formula  space group  functional  bulk modulus [GPa]
Li2Be2PBi  P4mm  DFT-PBEsol  50
InLiC  F-43m  DFT-PBEsol  101
PbTi3  Cmcm  DFT-PBEsol  118
HgZnCd4Se6  P1  Stillinger-Weber (force field)  56